Cd3S2Se (space group #119)
functional: SCAN
calculated smallest direct gap: 1.235 eV

ordered Si0.5Ge0.5 (space group #6), +2% biaxial strain in the (001) plane
functional: r²SCAN
calculated smallest direct gap: 0.389 eV